According to DFT (r2SCAN), the Mg–H complex (Mg_Sc–H_i) in cubic scandium sesquioxide (charge state 0, C1 symmetry) has a H–O bond length at the defect of 1.011 angstrom, a H···O distance from the defect H atom to the nearest acceptor it points toward of 1.606 angstrom, a Mg–H bond length at the defect of 2.028 angstrom and a net spin magnetic moment of 0 μB.
According to DFT (r2SCAN), the Si–H complex (Si_La–H_i) in hexagonal lanthanum sesquioxide in P-3m1 (defect charge +2, near-Cs geometry, strictly C1) (remark: may depend on the cell's size and k-points) has a H–O bond length at the defect of 0.975 angstrom, a H···O distance from the defect H atom to the nearest acceptor it points toward of 2.095 angstrom, an average Si–O bond length over 4 bonds to the defect Si of 1.653 angstrom and a net spin magnetic moment of 0 μB.